Simulation summary

Compound, Space group, Case, Theory, Remark, Result, experiment
ordered Sn0.125Si0.875, #160, constrained to the GeSi7 lattice, HSE06, doubtful, calculated smallest direct gap 1.064 eV, -
N2 O1 Si2, #36, -, DD-r2SCANH, -, calculated smallest direct gap 8.012 eV, -
C1 Mo1, #11, -, HSE06, -, density of states within about 0.4 eV of the Fermi energy 0.385 states/eV per atom; maximum zone-centre phonon frequency ω_max of the modelled cell 648.0 cm-1, -
PbCdSTe, Cm, -, PBEsol, -, density 7.598 g/cm³; nearest-neighbor distance averaged over all atoms 2.899 Å; a-axis length 7.274 Å; lattice parameter b 4.199 Å; lattice constant c 13.93 Å; angle β between the conventional lattice vectors a and c 100.0 deg, -
Fe5S4, I4/m, -, PET-OMat-S (machine-learned potential), -, B0 13 GPa, -
Al1 As1 Ga2 Sb2, #44, -, PET-OMat-S (machine-learned potential), -, formation energy from the elements -0.2 eV per atom, -
cubic CdSe, #216, biaxially strained by +1.2% in the (110) plane, r²SCAN, -, calculated smallest direct gap 0.926 eV, "unstrained CdSe (sphalerite, F-43m): band gap 1.7 eV (300 K, direct)"
Ag2 Ca1 Cd2, #139, -, PBEsol, without LO-TO splitting, highest phonon wavenumber at q = 0 (without LO–TO splitting) 167 cm-1, -